Calculated properties

[r²SCAN+rVV10] monoclinic (P21/c) HfO2 with Zr on 25% of the cation sites, stress-free, one quasi-random Hf24Zr8O64 cell: mass density ρ = 9.097 g/cc, effective polar optical phonon frequency = 348 1/cm